DFT results

Within DD-PBE0 on HSE06 geometries, Ni at the Zr position in m-zirconium oxide (charge +1, spin 1/2, about C1 symmetry, nucleus: Zr with 7 O at 2.03 to 2.47 Å, 2.47 Å from the atom with the most spin) (remark: hardly checked against measurements for such a metal; a lower, rearranged state exists; the isotropic part lacks core polarization) is found to have an axial ⁹¹Zr hyperfine coupling b (A∥ = a + 2b) of 0.33 MHz.